SevenNet-l3i5 (machine-learned potential) gives PdNiTe4 (C2/m) a formation energy per atom of -0.3 eV per atom.